Calculated properties

HSE06 run on N_O near the a-SiO2/a-InGaZnO4 interface, 1.3 Å into the amorphous InGaZnO4 from interface 1, at a site bonded to 1 Ga + 2 In, Fermi level at the VBM of amorphous InGaZnO4, against N2 molecules and O2 molecules (remark: one site in one model; not checked against measurements) finished: formation energy (charge 0) = 4.56 eV, formation energy (charge -1) = 6.72 eV
HSE06 run on near-interfacial O_i defect in an a-HfO2/a-InGa3Zn2O8 stack, 0.1 Å into the amorphous HfO2 from interface 2, bonded to 1 In + 2 O at charge +2, bonded to 2 Ga + 1 In + 1 Zn at charge -2, Fermi level at the VBM of amorphous InGa3Zn2O8, against O2 molecules (remark: one site in one model; the defect moves or rebonds away from this site; its depth differs with its charge; not checked against measurements) finished: formation energy (charge +1) = -0.48 eV
r2SCAN run on O-vacancy defect near the Hf0.5Zr0.5O2(100) (orthorhombic)/Al2O3 (amorphous) interface, 0.1 Å into the orthorhombic Hf0.5Zr0.5O2 from interface 2, at a site bonded to 1 Al + 1 Hf + 1 Zr, Fermi level at the VBM of orthorhombic Hf0.5Zr0.5O2, against O2 molecules (remark: one site in one model; not checked against measurements) finished: formation energy (charge +2) = -0.36 eV, formation energy (charge +1) = 3.42 eV, formation energy (charge 0) = 6.64 eV
RPBE//rev-vdW-DF2 run on cyclo[CCHCHCHCH] adsorbed on Si-terminated MnP-type RhSi(011) (axes b < a < c) precovered with 15.2 Si per nm², in-plane cell area 1.58 nm² (remark: the same calculation in rev-vdW-DF2 missed its lab check on clean surfaces) finished: formation energy (against CH4(g) and H2(g)) = 6.52 eV, change in adsorption energy from the clean surface (positive if weaker) = -0.54 eV
r²SCAN+rVV10//rev-vdW-DF2 run on IrCl on Al/Ir-terminated IrAl(110) in the presence of preadsorbed Al(CH3) (6.8 × 10¹⁴ cm⁻²), in-plane cell area 1.02 nm² (remark: the same calculation in rev-vdW-DF2 missed its lab check on clean surfaces) finished: formation energy (against Ir(s), HCl(g) and H2(g)) = -1.78 eV, change in adsorption energy from the clean surface (positive if weaker) = -1.89 eV
r²SCAN+rVV10//rev-vdW-DF2 run on Si(CH3)2(OC(CH3)(CHC(CH3)(O))) on Pt(111) (remark: the same calculation in rev-vdW-DF2 missed its lab check) finished: formation energy (against CH4(g), H2O(g), SiH4(g) and H2(g)) = 2.72 eV
DD-PBE0 run on F on O's site in amorphous In-Zn oxide (In:Zn = 1:2), at an O site originally bonded to Zn at 1.96 Å, Zn at 2.03 Å, In at 2.06 Å, In at 2.46 Å, Fermi level at the conduction band minimum, against ½F2 and ½O2 (remark: a learned potential made the glass; not checked against measurements; one site in one model) finished: formation energy (charge +1) = -1.55 eV
optB88-vdW//rev-vdW-DF2 run on I-precovered (5.9 atoms/nm²), Si-terminated C54-TiSi2(111) with adsorbed SiHCl2, in-plane cell area 1.36 nm² (remark: the same calculation in rev-vdW-DF2 missed its lab check on clean surfaces; the surface itself rearranges; an adsorbed state may be short-lived; the layer has a lower arrangement that the search missed) finished: formation energy (against HCl(g), SiH4(g) and H2(g)) = -1.67 eV, change in adsorption energy from the clean surface (positive if weaker) = 0.68 eV